Calculated properties

reaction Al(N(CH3)2)(CH3O)* → Al(N(CH3)2)* + CH3O* on Al-terminated D023-ZrAl3(110); rev-vdW-DF2; length of the breaking Al-O bond in the transition state: 2.05 Å; imaginary frequency of the transition state (magnitude, rigid slab): 49 cm^-1; q<sub>ads</sub>(TS), net Bader charge: -0.79 e; zero-point energy correction to the forward activation energy: -0.03 eV
reaction AlH2(hfac)* → AlH2* + hfac* on Al/Cu-terminated θ-CuAl2(101), hfac: hexafluoroacetylacetonate; rev-vdW-DF2 (remark: the saddle has no imaginary mode on a rigid slab; the surface itself rearranges; the barrier may be too low, as DFT didn't follow the whole path; DFT didn't follow the whole path); length of the breaking Al-O bond in the transition state: 2.86 Å; q<sub>ads</sub>(TS), net Bader charge: -1.67 e; zero-point energy correction to the forward activation energy: -0.05 eV